Computed values

PET-OMat-S (machine-learned potential) predicts that LiIrS2 (P3m1) (remark: without LO-TO splitting) has a highest zone-center phonon of 397 cm⁻¹. PET-OMAD-S (machine-learned potential) predicts that YNbN2 (P6_3/mmc) (+3% (0001) biaxial strain) (remark: without LO-TO splitting) has a highest zone-center phonon of 615 cm⁻¹.